Simulation summary

PET-OMat-S (machine-learned potential) gives TaNb3VN5 (space group #8) a lowest zone-centre optic mode frequency (negative when imaginary) of 135.3 cm-1.
AM05 gives ordered Sc0.5Al0.5N (space group #166) (+2% strain applied along the [11-20] axis) a mean atomic volume of 9.9 Å^3/atom.